First-principles data

formula, case, functional, remark, Sr–O distance (attacked atom to leaving atom) [Å], Sr···O separation of the attacked centre and the guest molecule's O [Å], "O–H distance (O from the molecule, H the transferred atom) [Å]", distance between the leaving-group oxygen and the transferring hydrogen [Å]
amorphous SrTiO₃ network, "reaction Sr-O + H2O → Sr-OH + H-O of one molecule with one Sr-O bond, at one 2.65 Å bond picked as typical, with the attacked Sr bonded to 7 O, and the leaving O to 1 Ti and 3 Sr at angles of 101°, 116° and 125° to the bond, in the product", r²SCAN+rVV10, a learned potential made the glass; other bonds change too, 5.20, 2.67, 3.37, 0.97